Within r2SCAN, TiTa<sub>2</sub>Nb<sub>2</sub> (C2/m) is found to have a mean Bader charge (Ti) of 0.93 e, a mean Bader charge (Ta) of -0.25 e and a mean Bader charge (Nb) of -0.22 e.